Simulation summary

| Compound | Symmetry | Case | Theory | Remark | Result |
|---|---|---|---|---|---|
| perovskite SrTiO3 with 2 N substituting for O and 1 O vacancy per 4 formula units | - | lowest-energy config. found, stress = 0, SG P1, pseudocubic a ≤ b ≤ c | r2SCAN+rVV10 | not checked against measurements; the cell is polar, so this may be a frozen ferroelectric's response; omits the quantum motion that keeps real SrTiO3 non-polar; includes local shifts around the defects | point-charge polarization with formal ionic charges 10.0 μC/cm² |
| amorphous SiO2 with 4.1×10¹⁴ OH/cm² | - | reaction O-H* + CoCp(CO)2 → O-Co(CO)2* + CpH (CoCp(CO)2 = dicarbonyl(cyclopentadienyl)cobalt), 1.45 nm² surface unit cell, gas-phase pressure of 10 Pa | transition-state theory on optB88-vdW//r2SCAN+rVV10 | r2SCAN+rVV10 missed its lab check on sticking probabilities; a lower path may exist; one patch of a glass that a learned potential made; other bonds change too; the slab has a lower form | log10 of the net turnover frequency in s⁻¹ at 150 °C, neglecting competing reactions -9.9; log10 of the net turnover frequency in s⁻¹ at 250 °C, neglecting competing reactions -8.1; log10 of the net turnover frequency in s⁻¹ at 350 °C, neglecting competing reactions -6.8; log10 of the net turnover frequency in s⁻¹ at 450 °C, neglecting competing reactions -5.9 |
| the reaction CHC(O)CF(O)O* → CHCO* + OCFO* on Cu(111) | - | - | RPBE//rev-vdW-DF2 | not checked against measurements | reaction energy for separately adsorbed reactants and products -1.99 eV |
| vapor-phase elimination of atomic F from ReOF4 to give ReOF3 | - | - | ωB97M-V//ωB97X-D3(BJ) | not checked against measurements | dissociation energy at 0 K 4.63 eV |
| Sc3MgRu2 | P4/mmm | (001)-oriented single crystal, current in the (001) plane at 90° to [100], completely diffuse boundary scattering at the surfaces | r2SCAN + a Boltzmann size-effect model | not checked against measurements; its bulk resistivity comes from a calculation that missed its lab check | resistivity at 295 K for a film thickness of 5 nm 17.5 μΩ-cm; resistivity at 295 K for a film thickness of 10 nm 15.4 μΩ-cm; resistivity at 295 K for a film thickness of 20 nm 14.0 μΩ-cm |
| gaseous Co(CO)4 | - | name: tetracarbonylcobalt | r2SCAN-D4//ωB97X-D3(BJ) | not checked against measurements; the double hybrid and the other functionals disagree | EA_v 2.31 eV; adiabatic electron affinity EA_ad 3.05 eV; anion vertical detachment energy 3.47 eV |
| 4H-SiC | P63mc | Li_{C} defect, 4H structure, lithium shifted off the quasicubic carbon site to an interstitial-like position next to the vacancy, charge state -1 | r²SCAN | - | interatomic distance from Li to its 3rd nearest Si among the neighbours of Li and of its original site 2.19 Å; radial force constant for the 3rd shortest Li–Si contact (counting Si atoms neighbouring Li or its unrelaxed site) 5.9 eV/Å²; Li–Si distance (4th to 6th nearest Si among the neighbors of Li and of its initial site) 2.45 Å; stretching constant k(Li–Si) for the 4th–6th nearest Si among atoms neighboring Li or its starting site 2.9 eV/Å²; Li–Si distance (7th nearest Si among the neighbors of Li and of its original site) 2.71 Å; k_stretch(Li–Si) for the 7th closest Si to Li among those adjacent to it or to its initial site 1.2 eV/Å² |
| the gas-phase reaction CH3CH(CH3)NCHCH3 → CH3CHNCHCH3 + CH3 | - | - | r2SCAN-D4//PBE0-D3(BJ) | not checked against measurements | molar enthalpy of reaction at 298 K 272.3 kJ/mol |
| amorphous In-Ga-Zn oxide (In:Ga:Zn = 2:1:2) | - | O atom (neighbours In at 2.11 Å (which has 5 O), In at 2.18 Å (6 O), In at 2.18 Å (6 O), In at 2.46 Å (6 O)), defect-free, quenched sample 2 | HSE06 ΔSCF on r2SCAN geometries | not checked against measurements; a learned potential made the glass | ΔEB(O 1s) with respect to the pristine-film O average -0.14 eV |
| β-Si3N4(0001) with 6.0 NH2 and 6.0 NH per nm² | - | Cl atom (in ClH3NSi; bonded to Si) of the adsorbed product of the step N-SiHCl2* + NH3 → N-SiHCl(NH2)* + HCl (earlier: SiHCl3 binds at N-H and loses Cl as HCl), coverage 0.67 per nm² | PBEsol ΔSCF on r2SCAN+rVV10 geometries | not checked against measurements; the product may have lower forms | Cl 2p3/2 binding energy shift relative to Cl bonded to Si in gas-phase SiHCl3 -2.60 eV |
| diamond cubic Si | - | Fe_{i} defect, charge +1, spin 3/2, about C3v symmetry, nucleus: Si with 4 Si at 2.33 to 2.39 Å and 1 Fe at 2.47 Å, 2.47 Å from the atom with the most spin | HSE | the isotropic part lacks core polarization | ²⁹Si HFC Axx (principal value of smallest magnitude) 4.12 MHz; median-magnitude eigenvalue of A(²⁹Si) 4.12 MHz; largest-magnitude principal value of the ²⁹Si hyperfine tensor 7.02 MHz |
| SiHF* → SiF* + H* on the Si-terminated tetragonal MoSi2(112) surface | - | - | harmonic transition-state theory on r2SCAN+rVV10//rev-vdW-DF2 | the same calculation in rev-vdW-DF2 missed its lab check on barriers; the surface itself rearranges | log10 k_fwd (s⁻¹) at 200 °C 5.7; log10 k_fwd (s⁻¹) at 300 °C 6.9; log10 k_fwd (s⁻¹) at 400 °C 7.7; log10 of the reverse rate constant in s⁻¹ at 300 °C, per site at unit coverages 5.6 |
| rutile GeO2 | P42/mnm | Si on Ge's site next to a vacancy of O, charge 0 | r²SCAN | the vacancy's electrons may be shared out unevenly | average partial charge from Bader analysis of 4 oxygen atoms 1.9 Å away from the defect center -1.42 e; average partial charge from Bader analysis of 2 germanium atoms 2.6 Å away from the defect center 1.98 e; Bader effective charge of an individual O atom at a distance of 2.8 Å from the defect center -1.45 e; Bader effective charge of an individual Ge atom at a distance of 2.9 Å from the defect center 2.56 e; average partial charge from Bader analysis of 2 oxygen atoms 3.0 Å away from the defect center -1.28 e; average partial charge from Bader analysis of 4 oxygen atoms 3.3 Å away from the defect center -1.28 e |
| amorphous TiO2 with 4.1×10¹⁴ OH/cm² | - | reaction Hf(MeCp)2Me2 → Hf(MeCp)2Me* + Me* (Hf(MeCp)2Me2 = dimethylbis(methylcyclopentadienyl)hafnium), surface cell area 1.46 nm² | optB88-vdW//r2SCAN+rVV10 | not checked against measurements; one patch of a glass that a learned potential made; the path runs on past a lower product | reaction energy before product desorption, relative to the separated reactants -1.22 eV |
| clean (10-10) surface of AlN | - | C atom (in C6H18HfN3; bonded to 3 H and N; C-N 1.46 Å) of the adsorbed product of the step Hf(NMe2)4 → Hf(NMe2)3* + NMe2*, at a coverage of 1.08/nm² | r2SCAN ΔSCF on r2SCAN+rVV10 geometries | not checked against measurements; the product may have lower forms | C 1s core-level shift with respect to C bound to 3 H and N in gas-phase Hf(NMe2)4 -0.65 eV; initial-state contribution to ΔCEBE(C 1s) w.r.t. C bonded to 3 H and N in an isolated Hf(NMe2)4 molecule 0.54 eV; C 1s BE shift, final-state part (ref. C bonded to 3 H and N in TDMAH gas) -1.19 eV |
| Si2ON2 | Cmc21 | F on O's site, with the pure elements as reservoirs | HSE | not checked against measurements | formation energy with the Fermi level at midgap 1.85 eV; stable charge state q at midgap EF 1 e; formation energy at the VBM for charge state +1 -1.45 eV; formation energy at the VBM for charge state -1 6.31 eV |
| bixbyite-type Y2O3(111) with 9.3 HF per nm² adsorbed on the clean surface | - | 1.94 nm² supercell | r2SCAN+rVV10 | a rebuilt layer, which a real surface needn't reach | E_vac(modified) − E_vac(unmodified), each relative to the potential deep in the slab -0.30 eV |
| Mo(110), with half a layer of O in threefold hollows (2×1) | - | surface Mo atom (bonded to 2 O and 10 Mo, and to Cl of the adsorbate; 1.0 Å below the adsorbate-free surface's top heavy atom) beside reacted AlCl3 (split into AlCl2 (on O) and Cl (on Mo)), coverage 0.89 per nm² | RPBE ΔSCF on r2SCAN+rVV10 geometries | its lab check passed, but had no case like this; other products may be lower | Mo 3d5/2 XPS peak position on a Fermi-referenced binding-energy scale calibrated with one measured line 228.32 eV; ΔBE(Mo 3d5/2) vs. the substrate peak 0.42 eV |
| near-interfacial V_O defect with one H atom added, a-HfO2 on a-In2O3 | - | z = 2.0 Å into amorphous HfO2, with z = 0 at interface 1 | r²SCAN | one site in one model; a lower structure may be missing; the passivant doesn't stay bonded at the defect; not checked against measurements | energy change on passivation, atoms exchanged with H2 molecules, Fermi level at midgap of amorphous In2O3 (negative if exothermic) -2.14 eV |
| gas-phase ion-pair dissociation e⁻ + SnFI3 → SnFI2⁺ + I⁻ + e⁻ | - | - | r2SCAN-D4//ωB97X-D3(BJ) | not checked against measurements | 0 K thermochemical threshold energy 7.50 eV |
| amorphous indium gallium zinc oxide with an atomic ratio of In:Ga:Zn = 1:2:1 | - | O atom (bonded to 2 In and 2 Ga; 2.62 Å from the defect) at interstitial H (charge -1; as H on metal; nearest metals Zn at 1.6 Å, In at 1.9 Å, Ga at 2.8 Å, In at 2.9 Å and In at 2.9 Å) | r²SCAN | such values missed their lab check; a learned potential made the glass; usually not the lowest form at this charge; the sign means little, as η is near 1 | C_Q(¹⁷O) -2.79 MHz; electric field gradient asymmetry parameter 0.98 |
| α-Al2O3 | - | (H_{i} + Mg_{Al}) complex, charge +2, C1 symmetry, local vibrational mode: the highest of 3, mainly a stretch of O-H | r²SCAN | - | kinetic energy distribution (KED) fraction for the H atom in the defect 0.94; normalized kinetic energy distribution (KED) weight in the mode for a neighboring O atom 1.00 Å away from the defect's H 0.06; angle between the c axis and the displacement of the defect H atom 37 deg |
| amorphous In-Ga-Zn oxide (In:Ga:Zn = 1:3:6) | - | O atom (bonded to 1 In, 1 Ga and 1 Zn; 3.88 Å from the defect) at an O vacancy (charge +2; the missing O was bonded to 2 In, 1 Ga and 1 Zn; nearest metals In at 2.0 Å, Zn at 2.2 Å, Ga at 2.3 Å, In at 2.7 Å and Zn at 3.3 Å) | LAK on r2SCAN geometries | such values missed their lab check; a learned potential made the glass; includes a lasting rearrangement of the glass | C_Q(¹⁷O) 5.76 MHz |
| SiI3OC(CH3)(CHC(CH3)(O)) adsorbate on the Si-terminated (111) surface of NiSi2 | - | - | r2SCAN+rVV10//rev-vdW-DF2 | the same calculation in rev-vdW-DF2 missed its lab check on binding energies; a lower, chelated state may have been missed | Gibbs adsorption energy within the harmonic approximation at 200 °C and 10 Pa -0.58 eV; Gibbs adsorption energy within the harmonic approximation at 300 °C and 10 Pa -0.25 eV; Gibbs adsorption energy within the harmonic approximation at 400 °C and 10 Pa 0.08 eV |